DFT results

[harmonic transition-state theory on optB88-vdW//rev-vdW-DF2] the reaction CH3CH2CHC* → CH2CH2CHC* + H* on Rh(211) (remark: the same calculation in rev-vdW-DF2 missed its lab check on barriers): log₁₀ of the forward rate constant k_f (s⁻¹) at 200 °C = 6.5, log₁₀ of the forward rate constant k_f (s⁻¹) at 300 °C = 7.5, log₁₀ of the forward rate constant k_f (s⁻¹) at 400 °C = 8.2, log₁₀(k_−1/s⁻¹), reverse step, per site with θ = 1 for each reacting adsorbate, T = 300 °C = 7.0
[harmonic transition-state theory on r²SCAN+rVV10//rev-vdW-DF2] CH3NH2* dissociation to CH2NH2* and H* on NiSi(010) with mixed Ni/Si termination (indexed with b < a < c) (remark: the same calculation in rev-vdW-DF2 missed its lab check on barriers): log₁₀ of the forward rate constant k_f (s⁻¹) at 200 °C = -1.3, log₁₀ of the forward rate constant k_f (s⁻¹) at 300 °C = 1.1, log₁₀ of the forward rate constant k_f (s⁻¹) at 400 °C = 2.8, log₁₀(k_−1/s⁻¹), reverse step, per site with θ = 1 for each reacting adsorbate, T = 300 °C = -3.9, common logarithm of the reaction probability per molecule striking the surface from the gas at 300 °C = -2.1
[harmonic transition-state theory on r²SCAN+rVV10//rev-vdW-DF2] HI* + Cl* → HCl* + I* over Ru(0001) at an Cl precoverage of 7.9 per nm², surface cell area 1.02 nm² (remark: the same calculation in rev-vdW-DF2 missed its lab check on clean surfaces' barriers; an adsorbed state may be short-lived; the barrier may be too high, as the path starts above the reactants' lowest state): lg(k_f/s⁻¹) at 200 °C, site-normalised, unit coverages = 2.8, lg(k_f/s⁻¹) at 300 °C, site-normalised, unit coverages = 4.3, lg(k_f/s⁻¹) at 400 °C, site-normalised, unit coverages = 5.3
[harmonic transition-state theory on rev-vdW-DF2] AlHF2(ads) → AlHF(ads) + F(ads) on the Ir(111) surface (remark: this method missed its lab check on barriers; a bond is so stretched that an adsorbate may be little more than its pieces; the barrier may be too low, as DFT didn't follow the whole path; the barrier may be far too high, as the path may not begin at the reactant's lowest pose): log₁₀ of the forward rate constant k_f (s⁻¹) at 200 °C = -14.1, log₁₀ of the forward rate constant k_f (s⁻¹) at 300 °C = -9.4, log₁₀ of the forward rate constant k_f (s⁻¹) at 400 °C = -6.2, log₁₀(k_−1/s⁻¹), reverse step, per site with θ = 1 for each reacting adsorbate, T = 300 °C = 0.3
[harmonic transition-state theory on optB88-vdW//rev-vdW-DF2] the reaction SiH3SiH2SiH2* → SiH3SiH2* + SiH2* on Si-terminated NiSi2(111) (remark: the same calculation in rev-vdW-DF2 missed its lab check on barriers): log₁₀ of the forward rate constant k_f (s⁻¹) at 200 °C = 3.9, log₁₀ of the forward rate constant k_f (s⁻¹) at 300 °C = 5.4, log₁₀ of the forward rate constant k_f (s⁻¹) at 400 °C = 6.4, log₁₀(k_−1/s⁻¹), reverse step, per site with θ = 1 for each reacting adsorbate, T = 300 °C = 4.0
[harmonic transition-state theory on rev-vdW-DF2] Sc(C2H5)Br2* + H* → ScBr2* + C2H6* on Al3Sc(111) (Al/Sc termination) (remark: this method missed its lab check on barriers; the saddle is only one stage's, and another may be higher; DFT didn't follow the whole path): lg(k_f/s⁻¹) at 200 °C, site-normalised, unit coverages = 5.5, lg(k_f/s⁻¹) at 300 °C, site-normalised, unit coverages = 6.9, lg(k_f/s⁻¹) at 400 °C, site-normalised, unit coverages = 7.8, log₁₀(k_−1/s⁻¹), reverse step, per site with θ = 1 for each reacting adsorbate, T = 300 °C = 7.2
[harmonic transition-state theory on RPBE//rev-vdW-DF2] the reaction Al(Me-amd)(CH3)* → Al(CH3)* + Me-amd* on Cu(111), Me-amd: N,N'-dimethylacetamidinate: log₁₀ of the forward rate constant k_f (s⁻¹) at 200 °C = -4.0, log₁₀ of the forward rate constant k_f (s⁻¹) at 300 °C = -1.3, log₁₀ of the forward rate constant k_f (s⁻¹) at 400 °C = 0.6, log₁₀(k_−1/s⁻¹), reverse step, per site with θ = 1 for each reacting adsorbate, T = 300 °C = 7.9
[harmonic transition-state theory on RPBE//rev-vdW-DF2] reaction Al(CH3)2ClI* → Al(CH3)ClI* + CH3* on Al-terminated γ-TiAl(110): log₁₀ of the forward rate constant k_f (s⁻¹) at 200 °C = -0.6, log₁₀ of the forward rate constant k_f (s⁻¹) at 300 °C = 1.7, log₁₀ of the forward rate constant k_f (s⁻¹) at 400 °C = 3.3, log₁₀(k_−1/s⁻¹), reverse step, per site with θ = 1 for each reacting adsorbate, T = 300 °C = 0.5
[harmonic transition-state theory on RPBE//rev-vdW-DF2] the reaction Mo((CH3)3CN)2(NH)* → Mo((CH3)3CN)2N* + H* on Mo/N-terminated β-Mo2N(001) (remark: the program warned about an electronic state): log₁₀ of the forward rate constant k_f (s⁻¹) at 200 °C = 2.0, log₁₀ of the forward rate constant k_f (s⁻¹) at 300 °C = 4.0, log₁₀ of the forward rate constant k_f (s⁻¹) at 400 °C = 5.4, log₁₀(k_−1/s⁻¹), reverse step, per site with θ = 1 for each reacting adsorbate, T = 300 °C = 5.0
[harmonic transition-state theory on rev-vdW-DF2] reaction Mo((CH3)3CN)2(N(CH3)2)2* → Mo((CH3)3CN)2(N(CH3)2)* + N(CH3)2* on Si-terminated Mo3Si(110) (remark: this method missed its lab check on barriers; the barrier may be far too high, as the path may not begin at the reactant's lowest pose): log₁₀ of the forward rate constant k_f (s⁻¹) at 200 °C = 5.7, log₁₀ of the forward rate constant k_f (s⁻¹) at 300 °C = 7.1, log₁₀ of the forward rate constant k_f (s⁻¹) at 400 °C = 8.0, log₁₀(k_−1/s⁻¹), reverse step, per site with θ = 1 for each reacting adsorbate, T = 300 °C = -1.1, common logarithm of the reaction probability per molecule striking the surface from the gas at 300 °C = 0.0
[harmonic transition-state theory on rev-vdW-DF2] dissociation of adsorbed Mo(CH2CHCH2) into Mo* and CH2CHCH2* on Mo(110) (remark: this method missed its lab check on barriers): log₁₀ of the forward rate constant k_f (s⁻¹) at 200 °C = 6.8, log₁₀ of the forward rate constant k_f (s⁻¹) at 300 °C = 7.8, log₁₀ of the forward rate constant k_f (s⁻¹) at 400 °C = 8.5, log₁₀(k_−1/s⁻¹), reverse step, per site with θ = 1 for each reacting adsorbate, T = 300 °C = 6.6
[harmonic transition-state theory on r²SCAN+rVV10//rev-vdW-DF2] Si2Cl6(a) → SiCl2SiCl3(a) + Cl(a) on the Si-terminated (111) face of TiSi2, Strukturbericht C54 (remark: the same calculation in rev-vdW-DF2 missed its lab check on barriers): log₁₀ of the forward rate constant k_f (s⁻¹) at 200 °C = 6.6, log₁₀ of the forward rate constant k_f (s⁻¹) at 300 °C = 7.6, log₁₀ of the forward rate constant k_f (s⁻¹) at 400 °C = 8.3, log₁₀(k_−1/s⁻¹), reverse step, per site with θ = 1 for each reacting adsorbate, T = 300 °C = 0.2, common logarithm of the reaction probability per molecule striking the surface from the gas at 300 °C = -5.5